Simulation summary

non-crystalline In–Ga–Zn oxide with [In]:[Ga]:[Zn] = 4:2:3, O atom (bonded to 3 In at 2.09 to 2.12 Å), pristine, quenched model 1 by r²SCAN (remark: such values missed their lab check; a learned potential made the glass; the sign means little, as η is near 1) => ¹⁷O QCC (C_Q) -4.11 MHz, asymmetry parameter of the nuclear quadrupole interaction 0.96
the gas-phase insertion GeCl4 + SiH2 → GeCl3SiH2Cl by r²SCAN-D4//ωB97X-D3(BJ) => ΔrH(298 K) -296.7 kJ/mol
clean W(110) versus β-Si₃N₄(0001) with surface densities of 6.0 nm⁻² OH and 6.0 nm⁻² NH, initial uptake of tetrakis(dimethylamido)hafnium after the inhibitor acetic acid (100 Pa; a full layer wherever it stays), precursor gas at 10 Pa by transition-state theory on r²SCAN+rVV10 (no better than guessing on published processes) (remark: this method missed its lab check on sticking probabilities; first steps on ideal surfaces, not a film's selectivity; the slab has a lower form; this approach missed its lab check on selectivity; uptake on W(110) is rough) => log10 of the uptake rate ratio, W(110) versus hydroxyl-terminated Si₃N₄, 150 °C -33.7, log10 of the uptake rate ratio, W(110) versus hydroxyl-terminated Si₃N₄, 250 °C -29.3, log10 of the uptake rate ratio, W(110) versus hydroxyl-terminated Si₃N₄, 350 °C -26.2
wurtzite GaN alloyed with In at 16.7% of the cation sites, (0001) film, -1% biaxial strain, one Ga₄₀In₈N₄₈ SQS by PBEsol (remark: not checked against measurements) => κ⊥ (static, perpendicular to c, fixed strain) 10.48, static dielectric constant along c at fixed strain 11.79
aqueous conversion of [In(HO2)2(H2O)5]⁺ (capped octahedral, singlet, ligand bound by 2 O, protonated at O ×2) to [In(HO2)(H2O2)(OH)(H2O)3]⁺ (octahedral, singlet, ligand bound by 1 O and 1 OH, protonated at O ×2 and coordinated O), balanced by liquid water; ligand, in any protonation state: peroxide by ωB97M-V/SMD//B3LYP-D4 with no outer waters (remark: not checked against measurements) => ΔG°(25 °C) -12.2 kJ/mol
hydroxylated (1̄11) face of monoclinic-phase HfO₂ with singly coordinated OH at 2.3 nm⁻² and bridging OH at 2.3 nm⁻², band of the Zn-C stretch of CH2 bonded to C and Zn (one mode per cell) at the reacting site after the step O-H* + ZnEt2 → O-ZnEt* + C2H6, computational cell 1.3 nm² in area by r²SCAN+rVV10 (remark: such values missed their lab check in r2SCAN+rVV10; the product may have lower forms) => harmonic frequency ω 547 cm^-1, ν̃_harm with H replaced by ²H 502 cm^-1
amorphous Ga-Zn-O with Ga:Zn = 1:5, Ga atom (neighbours O at 1.80, 1.81 and 1.87 Å; nearest metal Ga at 2.67 Å; 1.4 Å from the defect) at an O vacancy (charge +1; the missing O was bonded to 2 Ga and 1 Zn; nearest metals Ga at 1.4 Å, Ga at 1.7 Å, Zn at 2.6 Å, Zn at 3.1 Å and Zn at 3.2 Å) by LAK on r²SCAN geometries (remark: not checked against measurements; a learned potential made the glass; the structure isn't a minimum in HSE06; the isotropic part lacks core polarization; this form is never the stable one in HSE06) => ⁶⁹Ga Fermi-contact hyperfine constant 632 MHz, smallest-magnitude principal component of the ⁶⁹Ga HFC tensor 568 MHz, intermediate-magnitude principal component of the gallium-69 hyperfine interaction 573 MHz, ⁶⁹Ga hyperfine coupling Azz (largest-magnitude principal value) 756 MHz
polycrystalline rhodium line, fcc, with a 2 nm non-conducting liner, trench twice as deep as wide, 295 K, diffuse (p = 0) walls, grain length equal to conductor width by r²SCAN + a Boltzmann-Landauer line model (remark: not checked against measurements; some of the line model's inputs missed their lab checks; the functionals differ widely on the bulk resistivity) => interconnect line resistance per unit length, trench width 10 nm 1380 Ω/μm, interconnect line resistance per unit length, trench width 15 nm 331 Ω/μm, interconnect line resistance per unit length, trench width 20 nm 138 Ω/μm, interconnect line resistance per unit length, trench width 50 nm 13.0 Ω/μm
methylated a-SiO₂ (SiOCH model) with 2.8 Si-CH₃ and 1.4 OH per nm², reaction MoOF4 → MoOF3* + F* (opening one of the surface's Si-O bonds), 1.45 nm² of surface per supercell by optB88-vdW//r²SCAN+rVV10 (remark: r2SCAN+rVV10 missed its lab check on barriers; a higher saddle may lie on the way; one patch of a glass that a learned potential made; the slab may have a lower form) => Ea from the adsorbed state 1.08 eV, ETS relative to the separated reactants 0.20 eV
Cl–Kr pair (neutral atoms, isolated), most stable electronic state found, E = 0 for the dissociated atoms by scalar-relativistic Hartree-Fock (remark: not checked against measurements) => E_int at R = 0.5 Å 1207.0 eV, E_int at R = 0.6 Å 681.4 eV, E_int at R = 0.7 Å 423.0 eV, E_int at R = 0.8 Å 280.3 eV, E_int at R = 0.9 Å 190.1 eV, E_int at R = 1 Å 129.1 eV
bare AlN(10-10), Cl atom (bonded to 2 Al of the surface) of reacted AlCl3 (split into AlCl2 (on Al and N) and Cl (on Al)), coverage 1.08 per nm² by r²SCAN ΔSCF on r²SCAN+rVV10 geometries (remark: not checked against measurements; other products may be lower) => Cl 2p3/2 binding energy shift relative to Cl bonded to Al in gas-phase AlCl₃ -2.71 eV, initial-state contribution to the Cl 2p3/2 core-level shift relative to Cl bonded to Al in gas-phase AlCl₃ -1.00 eV, final-state relaxation contribution to the Cl 2p3/2 chemical shift from chlorine bonded to aluminum in the free AlCl₃ molecule -1.71 eV
non-crystalline In–Ga–Zn oxide with [In]:[Ga]:[Zn] = 3:1:2, O atom (bonded to 1 In, 1 Ga and 2 Zn; 3.60 Å from the defect) at an O vacancy (charge 0; the missing O was bonded to 1 In, 2 Ga and 1 Zn; nearest metals In at 1.7 Å, Ga at 2.0 Å, Zn at 2.1 Å, Ga at 2.2 Å and In at 3.7 Å) by LAK on r²SCAN geometries (remark: such values missed their lab check; a learned potential made the glass; it may ionize in a larger cell) => ¹⁷O QCC (C_Q) -2.09 MHz
Cl at the grain boundary of a Σ13 (431)[1̄11] symmetric tilt bicrystal of bcc Mo, 0.99 at/nm² of solute by r²SCAN (remark: this method missed its lab check) => most negative segregation energy among the sites, from the most stable site in bulk Mo (negative = attractive) -1.75 eV
bond scission of adsorbed CH₃C(C)NCHC that gives CH₂C(C)NCHC* and H* on nickel (111) by harmonic transition-state theory on r²SCAN+rVV10//rev-vdW-DF2 (remark: the same calculation in rev-vdW-DF2 missed its lab check on barriers) => log10(kf/s⁻¹) at 200 °C -1.2, log10(kf/s⁻¹) at 300 °C 1.1, log10(kf/s⁻¹) at 400 °C 2.7, lg(k_rev/s⁻¹) at 300 °C, site-normalised, unit coverages 5.9
OH⁻ attack on a GeCl₂(OH)-OGeH₃ cluster representing GeO₂ with Ge–O bond rupture in aqueous medium, associative attack at 1 molar etchant, with 3 more water molecules included explicitly by LC-ωPBE-D3(BJ)/SMD//B3LYP-D4 (remark: this method missed its lab check) => Gibbs free energy of the third intermediate (adduct) relative to the separated reactants at 25 °C -18.1 kJ/mol, Gibbs free energy of the fourth transition state (Ge-O bond cleavage) relative to the separated reactants at 25 °C -12.1 kJ/mol, free energy of the product complex with respect to the isolated reactants at 25 °C -53.9 kJ/mol
clean, distorted cubic TaN(100) surface, surface Ta atom (bonded to 5 N, and to O of the adsorbate; 0.5 Å below the adsorbate-free surface's top heavy atom; one of 2 alike) beside reacted H2O2 (split into 2 × OH (on Ta)), surface coverage 0.65 nm⁻² by PBEsol ΔSCF on r²SCAN+rVV10 geometries (remark: its lab check passed, but had no case like this; the thin slab distorts; the surface is metastable, as it has a lower form; the slab is probably too thin, so it may be 0.4 eV off; its calibration, in a metal, may not carry over; other products may be lower) => Ta 4f7/2 BE (vs. EF, one-point calibration to experiment) 23.96 eV
monoclinic indium gallium zinc oxide (InGaZnO₄) (P2/m, No. 10), defect pair of a missing indium atom and antisite gallium on the zinc sublattice (VIn–GaZn), Ga and Zn ordered in rows, charge -1, spin 1/2, on the In site with 6 O at a mean 2.19 Å, about Cs symmetry, nucleus: Ga with 4 O at 1.81 to 1.90 Å, part of the defect, 5.72 Å from the atom with the most spin by r²SCAN on HSE06 geometries (remark: the isotropic part lacks core polarization; in a test radical the isotropic part was over 25% off the all-electron value) => isotropic hyperfine parameter a(⁶⁹Ga) -0.07 MHz, dipolar hyperfine coupling T(⁶⁹Ga) (A∥ = A_iso + 2T) 0.09 MHz
antiparallel bilayer of PtSe2 on HfS2 in AbC CbA stacking, registry given bottom first, anions in caps, strained to a shared lattice constant a by LDA (remark: not checked against measurements) => energy difference relative to the AbC AcB stacking configuration 67.80 meV per unit cell, interlayer distance between facing atomic planes 3.492 Å, electrostatic potential difference (vacuum above minus vacuum below) 230.0 mV
substitutional W on Al sites at the (112)[11̄0] symmetric tilt grain boundary of θ-phase CuAl₂, substitutional at the most compressed Al site, one solute per 0.83 nm² by r²SCAN (remark: not checked against measurements) => solute segregation energy, referenced to a substitutional site in bulk CuAl₂ (negative values favour segregation) 0.16 eV
reaction CH₃OH* + O* → CH₃O* + OH* on Ru(0001) precovered with 11.8 O per nm², slab area 1.02 × 10⁻¹⁴ cm² per cell by harmonic transition-state theory on optB88-vdW//rev-vdW-DF2 (remark: the same calculation in rev-vdW-DF2 missed its lab check on clean surfaces' barriers) => log10 k_fwd (s⁻¹ per site, unit coverages) at 200 °C 8.0, log10 k_fwd (s⁻¹ per site, unit coverages) at 300 °C 8.7, log10 k_fwd (s⁻¹ per site, unit coverages) at 400 °C 9.3, lg(k_rev/s⁻¹) at 300 °C, site-normalised, unit coverages 8.7
Ce-doped orthorhombic Pbcn HfO₂ with 6.25% of cation sites doped, coherent with the (001) plane of the polar phase at +2% biaxial strain, in its own most stable orientation, one SQS supercell (Hf₃₀Ce₂O₆₄) by HSE06 on r²SCAN+rVV10 geometries (remark: not checked against measurements) => theoretical VBM–CBM gap (counting any defect levels) 3.81 eV
amorphous In-Zn-O with In:Zn = 5:1, O atom (of those within 4 Å) whose 1s level changes most at an O vacancy (charge +2) by HSE06 on r²SCAN geometries (remark: such values missed their lab check; a learned potential made the glass; some sites aren't minima in HSE06; some sites include a lasting rearrangement of the glass) => average magnitude of C_Q = e²qQ/h for ¹⁷O across 8 sites 3.31 MHz, min abs(C_Q) of ¹⁷O over 8 sites 1.22 MHz, 8-site maximum of the magnitude of C_Q = eQV_zz/h for O-17 6.11 MHz, 1σ dispersion in the magnitude of C_Q (e²qQ/h) for ¹⁷O over 8 sites 1.75 MHz
a-SiCN:H with 39 at.% H (modeled as Si₃₆N₂₂C₂₈H₅₄), reaction Si-N + H2 → Si-H + H-N of one molecule with one Si-N bond, at one 1.73 Å bond picked as typical, with the attacked Si bonded to 2 N and 2 C, and the leaving N to 1 H and 2 Si at angles of 121° and 123° to the bond, with the molecule beside it, before it reacts by r²SCAN+rVV10 (remark: the glass is a bond-switching model) => distance of the departing nitrogen atom from the attacked silicon atom 1.73 Å, distance of the molecule's attacking hydrogen atom from the attacked silicon atom 3.25 Å, H–H separation between the attacking and transferring atoms of the molecule 0.75 Å, r(leaving N···transferred H) 3.17 Å
gaseous SnH2(NH2)2, name: diamidodihydridotin by ωB97X-D3(BJ) => q_Hirshfeld(Sn) 0.54 e, Hirshfeld charge of each terminal hydrogen attached directly to the central tin -0.08 e, sum of Hirshfeld atomic charges within each amido ligand -0.19 e